crystal  symmetry  theory  magnitude of the Re spin magnetic moment with spin-orbit coupling [Bohr magnetons]  total spin magnetic moment with spin-orbit coupling [μB per formula unit]
Ag3ReCl8  C222  r2SCAN+rVV10  1.59  2.19